DFT results

* monoclinic CsIClF in P21/m, monoclinic: r2SCAN magnetic moment 0.0 μB per atom
* rhombohedral BaCu2Al in R-3m, rhombohedral: r2SCAN width of the hyperbolic range of photon energy 0.00 eV, chroma C* 24, lightness L* 83, redness a* -4, yellowness b* 23, least plasma energy over polarisations 2.40 eV
* orthorhombic BaCaF4 in Cmc21, orthorhombic: r2SCAN formation energy -4.1 eV per atom
* trigonal Ag2PdCl6 in P-31m, trigonal: HSE06 calculated band gap 1.0 eV